W on Hf's site in HfO2 (Pca21) (charge -1, spin 3/2, about C1 symmetry, nucleus: O with 2 Hf at 2.01 to 2.11 Å and 1 W at 2.07 Å, 2.07 Å from the atom with the most spin) was studied in r2SCAN on HSE06 geometries (remark: the electron may be partly the host's own), where its site spin magnetisation (Voronoi-cell integration) equals 0.113 electrons.